DFT results

| compound | case | functional | height gain of the SiH after 75.12 fs [Å] | height gain of the SiH after 93.74 fs [Å] | height gain of the SiH after 115.68 fs [Å] |
|---|---|---|---|---|---|
| H/Si(100) at a coverage of 5.1 nm⁻² (substrate initially bare with p(2×2) buckled dimers) | recoil ejection of SiH from the surface, kick along the outward normal to the group SiH as a whole, which has 3 Si-Si bonds to the surface and whose Si lies 1.39 Å below the highest atom, 1.18 nm² cell at 0 K, one trajectory after a recoil of 9.696 eV | r²SCAN molecular dynamics | 3.51 | 4.01 | 4.52 |